DFT results

| Formula | Symmetry | Method | Remark | Highest zone-center phonon [cm-1] |
|---|---|---|---|---|
| Ag$_2$BiInS$_4$ | No. 31 | r²SCAN+rVV10 | without LO-TO splitting | 354 |
| La$_3$YO$_6$ | No. 206 | r²SCAN | without LO-TO splitting | 531 |
| PbSb$_2$Te$_4$ | No. 166 | r²SCAN+rVV10 | without LO-TO splitting | 166 |
| Sc$_2$GaVO$_6$ | No. 146 | r²SCAN+U | without LO-TO splitting | 668 |
| MgZn(SO$_4$)$_2$ | No. 14 | r²SCAN | has imaginary modes; without LO-TO splitting | 1240 |
| RbLuSe$_2$ | No. 166 | r²SCAN+rVV10 | without LO-TO splitting | 178 |
| La$_6$BiO$_{12}$ | No. 148 | r²SCAN | without LO-TO splitting | 563 |
| Ag$_2$GaS$_3$ | No. 9 | r²SCAN | without LO-TO splitting | 347 |
| Cs3B6H12Se4Br | P63mc | r²SCAN | without LO-TO splitting | 2548 |
| KCoAu$_3$(CN)$_6$ | No. 149 | r²SCAN | without LO-TO splitting | 2224 |
| La$_2$CuSbS$_5$ | No. 46 | r²SCAN | without LO-TO splitting | 348 |
| brownmillerite Ca$_2$MnFeO$_5$ | - | r²SCAN+U | without LO-TO splitting | 760 |